Simulation summary

1. MgSeO4·3H2O (space group P213): DFT (r2SCAN) average volume per atom 9.5 Å^3/atom